Within DFT-HSE06, CaCo2SiGa (I4mm) (remark: without LO-TO splitting) is found to have an ω_max(Γ) of 424 cm⁻¹.
SnZnSe2 (Cm) was studied in DFT-HSE06 (remark: without LO-TO splitting), where its ω_max(Γ) equals 230 cm⁻¹.
Within DFT-HSE06, WAl (P4/nmm) (remark: without LO-TO splitting) is found to have an ω_max(Γ) of 378 cm⁻¹.
Within DFT-PBEsol, magnesium cyanamide (MgCN2) (Pnma) (at 6 GPa) (remark: without LO-TO splitting) is found to have an ω_max(Γ) of 2183 cm⁻¹.
Within DFT-r2SCAN, Al5P2As2Sb (Imm2) (at 2 GPa) (remark: without LO-TO splitting) is found to have an ω_max(Γ) of 446 cm⁻¹.
Within DFT-r2SCAN, ZnGa2STe2Se (P1) (-0.8% biaxial strain in the (100) plane) (remark: without LO-TO splitting) is found to have an ω_max(Γ) of 322 cm⁻¹.
MgLu3O (Pm-3m) (+1% biaxial strain in the (111) plane) was studied in DFT-PBEsol (remark: without LO-TO splitting), where its ω_max(Γ) equals 365 cm⁻¹.
Ti3Pd5 (P4/mmm) (+1.6% biaxial strain in the (110) plane) was studied in DFT-PBEsol (remark: without LO-TO splitting), where its ω_max(Γ) equals 256 cm⁻¹.